Simulation summary

When NaRuO3 (No. 148) is calculated with r²SCAN, the field gradient Vzz (Na) is 0.075 ×10²¹ V/m², the field gradient's asymmetry (Na) is 0.00, the quadrupole coupling size (Na) is 0.188 MHz, the highest NQR line (Na) is 0.094 MHz, the field gradient Vzz (Ru) is 5.33 ×10²¹ V/m² and the field gradient's asymmetry (Ru) is 0.00.